Simulation summary

Crystal & Symmetry & Functional & Formation energy [eV/atom] \\
\hline
LaAs2 & I4_1/amd & DFT (r2SCAN) & -1.1 \\
La2Cd2AsPO2 & P4mm & DFT (r2SCAN) & -2.0 \\
C9H15NO3 & P2_1 & r2SCAN+rVV10 & -0.3 \\
Cr3Nb(PO4)6 & R3 & r2SCAN+U & -2.3 \\